When tin at the arsenic position in Cu₃AsS₄ [P4̄3m, #215] (1 in 4) is calculated with r2SCAN-L, the N(E) within ~0.4 eV of EF is 0.411 states/eV per atom.

We ran HSE06 on a neutral manganese vacancy defect (next to 2 Fe, 4 Mn and 8 Ni) in Mn₄FeNi₅ [C2/m, #12] (30-atom cell) and found that its N(E) within ~0.4 eV of EF is 0.143 states/eV per atom, its spin polarisation near the Fermi level is 58.08 %, its net spin magnetization integrated over the cell is 69 μ_B and its highest spin magnetic moment among all atomic sites is 4.038 μ_B.

We ran vdW-DF3-opt1 on nickel at the palladium position in ZrPdAl₅ [P4/mmm, #123] (1 in 4) and found that its N(E) within ~0.4 eV of EF is 0.390 states/eV per atom.

We ran HSEsol on indium at the magnesium position in half-Heusler MgNiSb (1 in 8) and found that its N(E) within ~0.4 eV of EF is 0.333 states/eV per atom.

We ran PBEsol on a neutral barium vacancy defect in BaMgAuAg [R3m, #160] (32-atom cell) and found that its N(E) within ~0.4 eV of EF is 0.465 states/eV per atom.

When Sn substituting for Pt (next to 2 Cu and 10 Pt) in Pt7Cu [Fm-3m] (1 in 28) is calculated with HSEsol, the N(E) within ~0.4 eV of EF is 0.719 states/eV per atom.

When a neutral Ru vacancy in Ta2RuAl3 [P63/mmc] (36-atom cell) is calculated with HSE06, the N(E) within ~0.4 eV of EF is 0.496 states/eV per atom.

We ran GAM on cadmium at the ruthenium position in RuO₂ [P4₂/mnm, #136] (12.5% Cd) (remark: doubtful: the average over energy may be far from the value at the Fermi level itself, and can even change the other way) and found that its N(E) within ~0.4 eV of EF is 0.639 states/eV per atom.

When neutral palladium on the copper site in Pt₈PdCu₂ [P1̄, #2] (33-atom cell) is calculated with HSE06, the N(E) within ~0.4 eV of EF is 0.795 states/eV per atom.

When a neutral nickel vacancy defect in Mo₃Ru₂Ni [P6̄m2, #187] (54-atom cell) is calculated with HSE06, the N(E) within ~0.4 eV of EF is 0.623 states/eV per atom.

When Cd substituting for Ge in Ni2Ge [P63/mmc] (1 in 12) is calculated with r2SCAN, the N(E) within ~0.4 eV of EF is 0.557 states/eV per atom.

When Ag₆BiSbS₄Se₄ [P1, #1] is calculated with LDA, the N(E) within ~0.4 eV of EF is 0.367 states/eV per atom.

When palladium at the platinum position (site 3 of 3) in Co₃Pt₅ [P4/mmm, #123] (20% Pd) is calculated with AM05, the N(E) within ~0.4 eV of EF is 1.102 states/eV per atom, the spin polarisation near the Fermi level is -48.43 %, the net spin magnetization integrated over the cell is 7.555 μ_B and the highest spin magnetic moment among all atomic sites is 1.966 μ_B.

When Mn substituting for Pt (site 3 of 3) in Pt5Pd2Zn [Pbam] (5% Mn) is calculated with HSE06 (remark: doubtful: the cells may be in different spin or electronic states, so their differences needn't come from the stated change), the N(E) within ~0.4 eV of EF is 0.589 states/eV per atom.

We ran r2SCAN+rVV10 on N substituting for O (site 1 of 4) in Nb2TiVO8 [Imm2] (1 in 24) and found that its N(E) within ~0.4 eV of EF is 0.303 states/eV per atom, its spin polarisation near the Fermi level is 67.88 %, its net spin magnetization integrated over the cell is 7.986 μ_B and its highest spin magnetic moment among all atomic sites is 1.835 μ_B.

We ran PBEsol on Zn substituting for Pd (site 4 of 4) in ZrMn2Pd9 [P4/mmm] (1 in 18) and found that its N(E) within ~0.4 eV of EF is 0.580 states/eV per atom, its spin polarisation near the Fermi level is 22.37 %, its net spin magnetization integrated over the cell is 16.54 μ_B and its highest spin magnetic moment among all atomic sites is 3.893 μ_B.

When germanium at the manganese position in CuMn₄GaSe₈ [I4̄m2, #119] (1 in 8) is calculated with r2SCAN, the N(E) within ~0.4 eV of EF is 0.373 states/eV per atom, the spin polarisation near the Fermi level is 76.05 %, the net spin magnetization integrated over the cell is 27.42 μ_B and the highest spin magnetic moment among all atomic sites is 4.103 μ_B.

We ran LDA on antimony at the silicon position (next to 3 Si, 5 Ta and 2 V) in Ta₄V₂Si₅ [C2/c, #15] (1 in 20) and found that its N(E) within ~0.4 eV of EF is 0.572 states/eV per atom.

We ran HSE06 on a neutral titanium vacancy defect (next to 2 Ga, 8 Ti and 2 Zn) in Ti₆ZnGa [P4/mmm, #123] (32-atom cell) and found that its N(E) within ~0.4 eV of EF is 0.769 states/eV per atom.

When cadmium at the indium position in InB₃P₂As₂ [Amm2, #38] (25% Cd) is calculated with r2SCAN+D4, the N(E) within ~0.4 eV of EF is 0.083 states/eV per atom.

We ran r2SCAN-L on nickel at the copper position in Ta₄CuGa [I422, #97] (1 in 4) and found that its N(E) within ~0.4 eV of EF is 0.743 states/eV per atom.

When indium at the tin position (next to 2 Ge and 2 Si) in SnGe₄Si [P1, #1] (1 in 4) is calculated with PBEsol, the N(E) within ~0.4 eV of EF is 0.159 states/eV per atom.

When arsenic at the nitrogen position in Zr₃GaN₂ [P6₃/mmc, #194] (1 in 12) is calculated with HSE06, the N(E) within ~0.4 eV of EF is 0.324 states/eV per atom.

When mercury at the gallium position (site 2 of 3) in Ca₂Zn₃Ga₄Si [C222, #21] (1 in 12) is calculated with LDA, the N(E) within ~0.4 eV of EF is 0.274 states/eV per atom.

When a neutral Ga-on-In antisite in Ba5InGa2 [I4/mcm] (32-atom cell) is calculated with r2SCAN, the N(E) within ~0.4 eV of EF is 1.020 states/eV per atom.

We ran SOGGA on In₂AlSb₃ [Pmmn, #59] and found that its N(E) within ~0.4 eV of EF is 0.351 states/eV per atom.

When Sc₄As₃S [Cmmm, #65] is calculated with WC, the N(E) within ~0.4 eV of EF is 0.273 states/eV per atom.

When selenium at the boron position in Sc₂TiRh₅B₂ [P4/mbm, #127] (1 in 8) is calculated with vdW-DF, the N(E) within ~0.4 eV of EF is 0.370 states/eV per atom.

We ran WC on rhenium at the tungsten position in WAlO₄ [Cmmm, #65] (1 in 4) (remark: doubtful: the cells may differ in a second way, such as a distortion that only some of them made, so their differences needn't come from the stated change) and found that its N(E) within ~0.4 eV of EF is 0.112 states/eV per atom, its spin polarisation near the Fermi level is 18.40 % and its highest spin magnetic moment among all atomic sites is 0.529 μ_B.

We ran PBEsol on Ca₂La₃Sn₃ [P6₃/mcm, #193] and found that its N(E) within ~0.4 eV of EF is 0.621 states/eV per atom.

We ran r2SCAN on a neutral Ba interstitial in Ba2S [P4/nmm] (24-atom cell) and found that its N(E) within ~0.4 eV of EF is 0.718 states/eV per atom.

We ran BEEF-vdW on Zr₅Ti₃N₈ [P2/m, #10] and found that its N(E) within ~0.4 eV of EF is 0.393 states/eV per atom.